Simulation summary

Task: estimate the PBE result for Zr6Fe7Al16 [Fm-3m, cubic].
Answer: largest single-site spin moment (m_max) 1.390 μB

Task: estimate the optB88-vdW result for BiCoO2S [Pmm2, orthorhombic] (at 1.5 GPa).
Answer: largest single-site spin moment (m_max) 1.765 μB

Task: estimate the PBE+U result for KIn2CrF10 [Pmma, orthorhombic].
Answer: largest single-site spin moment (m_max) 2.920 μB

Task: estimate the PBE+U result for Pb3FeTa2O9 [Cm].
Answer: largest single-site spin moment (m_max) 3.750 μB